Simulation summary

r²SCAN run on Hf₃RhO (space group No. 63) finished: density = 13.39 g/cm³, energy above competing phases = 24 meV/atom, cohesive energy = 6.99 eV/atom, states at Fermi level = 0.41 per eV per atom
r²SCAN run on Na2Pd4Ga3 (space group Cmce) finished: phonon-limited resistivity at 300 K along the best direction = 19.88 μΩ cm
Boltzmann equation in PET-OMat, on a structure that the potential relaxed and DFT didn't run on AlVO₃ (space group No. 148), temperature: 300 (remark: without scattering by spins) finished: mean lattice thermal conductivity at 300 K by the Boltzmann equation in a learned potential = 17.14 W/(m K), lattice thermal conductivity in its best direction at 300 K by the Boltzmann equation in a learned potential = 19.18 W/(m K), lattice thermal conductivity in its worst direction at 300 K by the Boltzmann equation in a learned potential = 16.12 W/(m K), ratio of the best direction's lattice thermal conductivity to the worst's at 300 K by the Boltzmann equation in a learned potential = 1.19, mean lattice thermal conductivity with one isotope of each element at 300 K by the Boltzmann equation in a learned potential = 17.15 W/(m K), lattice thermal conductivity along a at 300 K by the Boltzmann equation in a learned potential = 16.12 W/(m K)
HSEsol run on Ag2SnTe2S (space group Cc) finished: calculated least direct gap = 0.34 eV, density = 5.96 g/cm³, energy above competing phases = 46 meV/atom
r2SCAN+rVV10, for the best-conducting or the mean polarisation run on ZrTi₂Bi (space group No. 131) (remark: above a zero of ε1 at 1.08 eV that is too damped to count) finished: energy of the lowest plasmon for the best-conducting or the mean polarisation = 17.57 eV
HSE06 run on ZnPdF₆ (space group No. 148) finished: calculated least direct gap = 3.79 eV
r²SCAN run on Ba3Ge2Si2 (space group Immm) finished: formation energy = -0.58 eV/atom
r2SCAN+rVV10 run on (101) Na₂CdS₂ surface (space group No. 72) finished: surface energy = 0.48 J/m2